Computed values

Task: estimate the r2SCAN+rVV10 result for antimony selenide bromide in Pnma.
Answer: crystallographic density Dx 5.37 g/cm3, energy relative to the most stable decomposition products -38 meV atom⁻¹ and E_coh 2.82 eV/atom
In the lab, it shows a density of 5.57 g/cm³ (298 K, X-ray).

Task: estimate the PBEsol result for Mg2NbO6Sc in R3.
Answer: crystallographic density Dx 4.29 g/cm3

Q: What does r2SCAN+rVV10 give for BBa2Br3H4 in R3m?
A: The crystallographic density Dx is 4.03 g/cm3 and the E_coh is 3.85 eV/atom.

Q: What does r2SCAN+rVV10 give for BiCl6Cs2K in R-3?
A: The crystallographic density Dx is 3.49 g/cm3, the energy relative to the most stable decomposition products is 11 meV atom⁻¹ and the E_coh is 3.24 eV/atom.

Q: What does r²SCAN give for CdP4Zr5 in P-3m1?
A: The crystallographic density Dx is 5.85 g/cm3, the energy relative to the most stable decomposition products is 108 meV atom⁻¹, the E_coh is 5.52 eV/atom and the electronic DOS g(EF) is 0.72 per eV per atom.

Task: estimate the r²SCAN result for CaO2Ti in P-6m2.
Answer: crystallographic density Dx 4.48 g/cm3, energy relative to the most stable decomposition products 184 meV atom⁻¹ and E_coh 5.94 eV/atom

Task: estimate the r²SCAN result for AgS2Y in I4_1md.
Answer: crystallographic density Dx 4.92 g/cm3 and energy relative to the most stable decomposition products 20 meV atom⁻¹

Task: estimate the r²SCAN result for BCeNRu in P4/nmm.
Answer: crystallographic density Dx 8.25 g/cm3, E_coh 6.37 eV/atom and electronic DOS g(EF) 0.917 per eV per atom

Q: What does PBE give for LiMoN2 in R3m?
A: The crystallographic density Dx is 5.58 g/cm3, the energy relative to the most stable decomposition products is 30 meV atom⁻¹, the E_coh is 5.13 eV/atom and the electronic DOS g(EF) is 0.69 per eV per atom.

Task: estimate the r2SCAN+rVV10 result for RuSn2 in I4/mcm.
Answer: crystallographic density Dx 9.68 g/cm3, energy relative to the most stable decomposition products 61 meV atom⁻¹, E_coh 4.68 eV/atom and electronic DOS g(EF) 0.56 per eV per atom

Task: estimate the r²SCAN result for 1T-zirconium(IV) sulfide.
Answer: crystallographic density Dx 3.59 g/cm3, energy relative to the most stable decomposition products -62 meV atom⁻¹ and E_coh 5.66 eV/atom
Measurements on it find a density of 3.82 g/cm³ (hexagonal, theoretical density) and a cohesive energy of 5.98 eV per atom (heats of formation).

Task: estimate the r²SCAN result for B4Cs2O9Si in C2.
Answer: crystallographic density Dx 3.51 g/cm3, energy relative to the most stable decomposition products -10 meV atom⁻¹ and E_coh 6.19 eV/atom

Task: estimate the r2SCAN+rVV10 result for Cl4KNbO in C2.
Answer: crystallographic density Dx 2.91 g/cm3, energy relative to the most stable decomposition products -11 meV atom⁻¹ and E_coh 4.36 eV/atom

Q: What does r2SCAN+rVV10 give for K2GaAlTe4 in C2?
A: The crystallographic density Dx is 4.01 g/cm3, the energy relative to the most stable decomposition products is 41 meV atom⁻¹ and the E_coh is 3.18 eV/atom.

Task: estimate the r2SCAN+rVV10 result for cubic K2O3Sn2.
Answer: crystallographic density Dx 4.26 g/cm3, energy relative to the most stable decomposition products -50 meV atom⁻¹ and E_coh 4.11 eV/atom
As measured, K2O3Sn2 (rhombohedral, R-3m) has a density of 3.98 g/cm³.

Q: What does r2SCAN+rVV10 give for calcium dibromide in P-3m1?
A: The crystallographic density Dx is 3.44 g/cm3 and the E_coh is 4.02 eV/atom.
As measured, CaBr2 (Pnnm) has a density of 3.35 g/cm³ (298 K) and a cohesive energy of 257.3 kcal/mol (experimental atomization energy per formula unit).

Task: estimate the r2SCAN+rVV10 result for rubidium auride oxide in P6_3/mmc.
Answer: crystallographic density Dx 4.95 g/cm3 and E_coh 2.59 eV/atom

Q: What does r2SCAN+D4 give for rhombohedral Sb2Te3 in R-3m?
A: The crystallographic density Dx is 6.28 g/cm3 and the energy relative to the most stable decomposition products is -36 meV atom⁻¹.
Experimentally, it has a density of 6.44 g/cm³ (tetradymite).

Q: What does r²SCAN give for Ga2LiRe in Fm-3m?
A: The crystallographic density Dx is 9.83 g/cm3, the E_coh is 3.66 eV/atom and the electronic DOS g(EF) is 0.35 per eV per atom.

Task: estimate the r²SCAN result for SbSnTe in P-3m1.
Answer: crystallographic density Dx 6.03 g/cm3, E_coh 2.87 eV/atom and electronic DOS g(EF) 0.023 per eV per atom

Task: estimate the r²SCAN result for half-Heusler RhScTe.
Answer: crystallographic density Dx 7.40 g/cm3 and E_coh 5.11 eV/atom

Q: What does r2SCAN+rVV10 give for α-lead(II) orthovanadate in C2?
A: The crystallographic density Dx is 7.36 g/cm3 and the E_coh is 5.34 eV/atom.

Task: estimate the r²SCAN result for HOV2 in R-3m.
Answer: crystallographic density Dx 5.92 g/cm3, E_coh 4.80 eV/atom and electronic DOS g(EF) 0.47 per eV per atom

Q: What does r²SCAN give for Al2Ga3Sb4Si in P1?
A: The crystallographic density Dx is 4.69 g/cm3, the energy relative to the most stable decomposition products is 65 meV atom⁻¹, the E_coh is 3.18 eV/atom and the electronic DOS g(EF) is 0.29 per eV per atom.

Task: estimate the r2SCAN+rVV10 result for CdHf2N3 in R-3m.
Answer: crystallographic density Dx 10.05 g/cm3, E_coh 6.23 eV/atom and electronic DOS g(EF) 0.272 per eV per atom

Q: What does PBEsol give for NaReO3 in Pm-3m?
A: The crystallographic density Dx is 7.56 g/cm3 and the electronic DOS g(EF) is 0.30 per eV per atom.

Task: estimate the r²SCAN result for C2ClMgNa3O6 in Fd-3.
Answer: crystallographic density Dx 2.41 g/cm3, energy relative to the most stable decomposition products -7 meV atom⁻¹ and E_coh 5.02 eV/atom
Measurements on it find a density of 2.38 g/cm³ (northupite).

Task: estimate the r2SCAN+D4 result for AgAsCl2Hg2 in I-42d.
Answer: crystallographic density Dx 6.35 g/cm3 and energy relative to the most stable decomposition products 61 meV atom⁻¹

Task: estimate the vdW-DF3-opt2 result for AcBiI in Cmcm.
Answer: crystallographic density Dx 8.08 g/cm3 and electronic DOS g(EF) 0.14 per eV per atom

Q: What does r2SCAN+rVV10 give for Bi4KLi2Na2 in P4/mmm?
A: The crystallographic density Dx is 6.48 g/cm3, the energy relative to the most stable decomposition products is 32 meV atom⁻¹, the E_coh is 2.29 eV/atom and the electronic DOS g(EF) is 0.28 per eV per atom.

Task: estimate the r2SCAN+rVV10 result for SiThZn in P6_3/mmc.
Answer: crystallographic density Dx 8.67 g/cm3, energy relative to the most stable decomposition products -91 meV atom⁻¹, E_coh 4.98 eV/atom and electronic DOS g(EF) 0.20 per eV per atom

Task: estimate the r²SCAN result for InKTe3Zn in Cc.
Answer: crystallographic density Dx 4.39 g/cm3 and E_coh 2.62 eV/atom